Calculated properties

Q: What does r2SCAN ΔSCF on r2SCAN+rVV10 geometries give for a surface Pd atom (bonded to 9 Pd, and to C of the adsorbate; 0.1 Å above the adsorbate-free surface's top heavy atom) beside intact adsorbed hexafluoroacetylacetone (enol) on clean Pd(111) (at a coverage of 0.95/nm²) (remark: its lab check passed, but had no case like this)?
A: The Pd 3d5/2 core-level binding energy (CLBE, Fermi-level reference, aligned to one measured peak) is 335.73 eV, the palladium 3d5/2 core-electron binding energy shift (ΔCEBE) from the same level in the substrate is 0.64 eV, the Pd 3d5/2 XPS shift due to initial-state effects, measured from the substrate's own peak is 0.10 eV and the final-state (screening) contribution to the Pd 3d5/2 binding energy shift from the substrate line is 0.54 eV.

Q: What does BEEF-vdW on rev-vdW-DF2 geometries give for an ordered monolayer of the sulfonic acid C10H5F17O3S (R-SO3H → RSO3* + ½ H2, R = 1H,1H,2H,2H-perfluorodecyl) on clean TiN(100) (3.2 molecules/nm², 2 per cell) (remark: this kind of calculation missed its lab check; such changes were mostly too negative)?
A: The work function change upon coating is 2.29 eV.

Q: What does RPBE on rescaled rev-vdW-DF2 geometries give for a single S-for-Ti substitution in the uppermost atomic plane of Ti(0001) (remark: the same calculation in rev-vdW-DF2 missed its lab check on pure metals; magnetic, but relaxed without spin)?
A: The E_f(S_Ti) referenced to H2S(g) − H2(g) and solid Ti is -2.22 eV and the energy of the impurity at this site relative to the same kind of site 4.5 Å deep (negative means more stable here) is -1.61 eV.

Task: estimate the BEEF-vdW on rev-vdW-DF2 geometries result for an ordered monolayer of the thiol C7H8S (R-SH → RS* + H*, R = benzyl, H* on a surface anion) on adsorbate-free monoclinic HfO2(001) surface (2.53 molecules/nm², 2 per cell) (remark: not checked against measurements; the surface may rebuild to a lower form; includes a rearrangement of the surface).
Answer: reaction energy per molecule relative to the uncoated surface and gas-phase molecules (negative = favorable) -1.52 eV

Task: estimate the HSE06 ΔSCF on r2SCAN+rVV10 geometries result for a surface N atom (bonded to H and 2 Si; 0.3 Å below the adsorbate-free surface's top heavy atom) beside reacted Pt(MeCp)Me3 (split into C9H15Pt (on N and Si) and H (on N)) on pristine β-Si3N4(0001) (at a coverage of 0.67/nm²) (remark: its lab check passed, but had no case like this; the surface is metastable, as it has a lower form; other products may be lower).
Answer: binding energy E_b of the nitrogen 1s level with respect to the vacuum level of the surface without adsorbates (calibrated to one measured line) 403.55 eV and nitrogen 1s core-electron binding energy shift (ΔCEBE) from the same level in the substrate 0.89 eV

Q: What does r2SCAN+rVV10 give for an isolated W adatom on Al(111) whose top layer contains Pt at a fraction of 1/4 (remark: not checked against measurements; the adatom is metastable, as it's lower once it enters or rearranges the surface; it may sink or react before it hops; a lower route may have been missed; the added element's arrangement is assumed)?
A: The exchange-mechanism migration barrier of the adatom at the surface is 0.130 eV.

Q: What does r2SCAN on r2SCAN+rVV10 geometries give for a free-standing (11-20) film of 8 cation layers cut from hexagonal (P-3m1) La2O3 (indexed on a 3.9 × 3.9 × 6.1 Å cell, with 4 H2O taken up on each face per 41 Å² cell) (remark: not checked against measurements; some molecules are loosely bound and turn easily; sensitive to the arrangement of H)?
A: The magnitude of the vacuum-level offset between the two faces is 0.18 eV.

Task: estimate the HSE06 on r2SCAN geometries result for an O atom (bonded to 4 In at 2.14 to 2.19 Å) in a-In-Zn-O (cation ratio In:Zn = 5:1) (melt-quench model no. 5, without defects) (remark: such values missed their lab check; a learned potential made the glass).
Answer: NQCC C_Q for ¹⁷O 1.50 MHz

Task: estimate the r2SCAN+rVV10 result for the reaction Si-C + H2S → Si-SH + H-C of one molecule with one Si-C bond in hydrogenated amorphous silicon carbide (a-SiC:H, 42 at.% H, Si40C44H60 cell) (for one 1.9 Å bond chosen for a low-energy transition state, attacked Si bonded to 4 C, leaving C bonded to 4 Si at 84°, 104° and 136° to that bond) (remark: the glass is a bond-switching model; rough, as the saddle's unstable mode wasn't resolved).
Answer: ZPE of the transition state minus that of the free gas and the empty glass 0.09 eV

Task: estimate the PBEsol on HSE06 geometries result for an N dangling bond (backed by three Ga) (charge -1; 0.8 Å into the GaN from the interface; nearest its centre are N at 0.0 Å, Ga at 1.8 Å and Ga at 1.8 Å) in a stack of SiO2 film on the GaN(1-100) substrate (remark: atoms' shifts narrowly missed their lab check; one small model of the interface).
Answer: defect-induced initial-state N 1s binding-energy shift averaged over 2 atoms 3.2 Å from the defect center (higher-valued of 2 site types at that distance) -0.55 eV, defect-induced initial-state ΔE_B(O 1s) for one atom at a distance of 3.2 Å from the defect center -0.71 eV, defect-induced initial-state ΔE_B(N 1s) for one atom at a distance of 3.3 Å from the defect center -0.56 eV, defect-induced initial-state ΔE_B(Ga 2p) for one atom at a distance of 3.3 Å from the defect center -0.51 eV, defect-induced initial-state ΔE_B(O 1s) for one atom at a distance of 3.4 Å from the defect center -0.58 eV and defect-induced initial-state ΔE_B(Ga 2p) for one atom at a distance of 3.6 Å from the defect center -0.48 eV

Task: estimate the HSE06 ΔSCF on r2SCAN geometries result for a Zn atom (neighbours O at 1.95, 1.95 and 2.01 Å; H at 1.60 Å; nearest metal Zn at 2.67 Å; 1.6 Å from the defect) at an O vacancy holding one H (charge -1; as H on metal; the missing O was bonded to 4 Zn; nearest metals Zn at 1.7 Å, Zn at 1.7 Å, Zn at 1.9 Å, Zn at 2.3 Å and Zn at 3.2 Å) in amorphous In-Zn oxide (In:Zn = 1:2) (remark: not checked against measurements; a learned potential made the glass; it may ionize in a larger cell; metals trap two of the electrons, and in HSE06 such forms are almost never as stable as charge +1; without the cell's charged background, about 0.2 eV higher per unit of positive charge).
Answer: zinc 2p core-level binding energy minus its mean value in the film without defects 0.30 eV

Q: What does DD-RSH-CAM give for Si at an interstitial site (Si_i) in rhombohedral Bi3SbTe6 (#166) (chemically ordered alloy) (remark: a lower state may be missing; spin-orbit coupling matters here, and is left out; a charge may not be stable; this method missed its lab check)?
A: The transition level ε(4+/2+) measured from the VBM is 0.18 eV and the transition level ε(4+/2+) measured down from the CBM is 0.38 eV.

Q: What does DD-r2SCAN give for a Mg–Li defect pair (Mg_Ga–Li_Ga) in α-gallium mononitride (overall spin moment 1 μB when the defect charge is 0, 2 μB when it is -1, metastable arrangement when it is 0) (remark: may be a broken-symmetry spin state; the carrier's state changes on the way, so the curve is extrapolated; the carrier changes its orbital on the way; from an extrapolated curve; such barriers missed their lab check, and real ones can be far lower)?
A: The classical barrier for electron capture at charge state 0 (configuration-coordinate diagram) is 2.14 eV and the Marcus barrier height for electron trapping at the defect with charge 0 is 2.03 eV.

Task: estimate the r²SCAN result for Ca segregated to the coincidence interface between Mo(001) and TiN(001) (Mo-site substitutional solute 1.1 Å off the interface plane, 1 solute per 0.79 nm², 8:9 surface-cell ratio, 45° in-plane rotation, TiN under -0.7% and -0.7% strain) (remark: not checked against measurements; an idealized interface, with no sites tried inside the TiN).
Answer: ΔE_seg (bulk Mo substitutional reference, negative = exothermic segregation) -1.89 eV

Task: estimate the RPBE//rev-vdW-DF2 result for Ni(cyclo[C(CHCH3)CHCHCHCH]) adsorbed on Al-terminated NiAl(100) (remark: the same calculation in rev-vdW-DF2 missed its lab check).
Answer: formation energy w.r.t. Ni(s) + CH4(g) + H2(g) 6.90 eV

Q: What does r2SCAN+rVV10 give for the band of the antisymmetric deformation of CH3 bonded to N (the higher in wavenumber of 2 such; 2 modes per cell) at the reacting site after the step SiMe3(NMe2) → SiMe3* + NMe2* on bare W(110) (1.1 nm² cell) (remark: such values missed their lab check in r2SCAN+rVV10; the product may have lower forms)?
A: The ω_harm (intensity-weighted mean) is 1475 cm^-1 and the harmonic frequency with H replaced by D is 1067 cm^-1.

Task: estimate the HSE06 result for Ge on Pb's site in PbZrO3 (Pbam) (on the 4g site with 4 O neighbours at a mean 2.50 Å) (remark: a charge may not be stable; the host's gap is unsure).
Answer: transition level ε(0/2-) measured from the VBM 3.81 eV and transition level ε(0/2-) measured down from the CBM 0.11 eV

Q: What does r2SCAN + harmonic transition-state theory give for an extra S atom in amorphous TaN (mean over cells, no tunneling) (remark: not checked against measurements; the glass itself settled at a site, which makes this unsure; the glass itself settled at a saddle, which makes this unsure; a most stable site has a host atom moved to another place, and a lower one may have been missed; one hop may have a higher saddle; leaves out a cell with no converged saddle; for H in metallic glasses such barriers are mostly above the measured ones; a learned potential made the glass; may be off by several orders of magnitude)?
A: The decimal logarithm of diffusivity D in m²·s⁻¹ at T = 25 °C is -92.5, the decimal logarithm of diffusivity D in m²·s⁻¹ at T = 100 °C is -75.3 and the decimal logarithm of diffusivity D in m²·s⁻¹ at T = 400 °C is -44.8.

Task: estimate the r²SCAN result for an In atom (bonded to 5 O at 2.00 to 2.43 Å) in a-In-Ga-O (cation ratio In:Ga = 2:1) (melt-quench model no. 7, without defects) (remark: such values missed their lab check, which had only other elements; a learned potential made the glass).
Answer: ¹¹⁵In nuclear quadrupole coupling constant (C_Q) -286 MHz and η (EFG) 0.42

Q: What does r²SCAN give for near-interface N_O in an a-Al2O3/a-InGaZn4O7 stack (d = 0.3 Å from interface 1 into a-Al2O3, first shell 1 Al / 1 Ga / 2 Zn) (remark: one site in one model; the glass itself may hold the carrier; not converged with the cell's size; the same calculation in HSE06 missed its lab check)?
A: The (+1/-1) charge transition level above the VBM of amorphous InGaZn4O7 is 0.34 eV.

Task: estimate the LAK on r2SCAN geometries result for Sc-doped In2O3 (Ia-3, 4.8×10²⁰ cm⁻³, 1.56% of In sites substituted) (neutral impurity under periodic boundary conditions, site surrounded by 6 O, site-symmetry group 2, cell held at the undoped r2SCAN lattice, without spin-orbit coupling) (remark: the same calculation in HSE06 missed its lab check; another form is close in energy, and other methods may prefer it).
Answer: calculated E_g(doped) − E_g(undoped), taken between host-like band edges 0.045 eV

Q: What does LAK on r2SCAN geometries give for an In atom (neighbours O at 2.06, 2.08, 2.10 and 2.10 Å; nearest metal Ga at 3.19 Å; 3.4 Å from the defect) at interstitial H (charge +1; as a hydroxyl; nearest metals Ga at 2.4 Å, Zn at 2.6 Å, Ga at 2.7 Å, Ga at 3.3 Å and In at 3.4 Å) in amorphous In-Ga-Zn oxide (In:Ga:Zn = 1:2:1) (remark: such values missed their lab check, which had only other elements; a learned potential made the glass)?
A: The ¹¹⁵In nuclear quadrupole coupling constant (C_Q) is 183 MHz and the η (EFG) is 0.83.

Task: estimate the PBEsol result for the band of the symmetric Mo-O stretch of O bonded to three Mo (one mode per cell) at the reacting site after the step OMe* → O* + CH3* (earlier: OMe is adsorbed alone) on clean Mo(110) (1.1 nm² surface cell) (remark: such values missed their lab check in r2SCAN+rVV10; the product may have lower forms).
Answer: ω_harm 540 cm^-1

Task: estimate the ωB97M-V/SMD//B3LYP-D4 with no outer waters result for the aqueous conversion of [Ca(H2SiO4)(H2O)6] (capped octahedral, singlet, ligand bound by 1 O, protonated at O ×2) to [Ca(H3SiO4)(OH)(H2O)5] (pentagonal bipyramidal, singlet, ligand bound by 1 O, protonated at O ×3) (balanced by liquid water; ligand, in any protonation state: silicate) (remark: not checked against measurements).
Answer: standard Gibbs energy change at 25 °C 3.3 kJ/mol